First-principles data

PET-OMAD-S (machine-learned potential) gives Li2HgSn (space group F-43m) an average volume per atom of 19.0 Å3/atom.